CsMo3Cl7 (P-31c) by r2SCAN+U+rVV10 -> rigidity modulus 7 GPa, Young's modulus E 19 GPa
γ-CuMoO4 (#2) by HSE06 hybrid DFT -> formation energy -1.51 eV per atom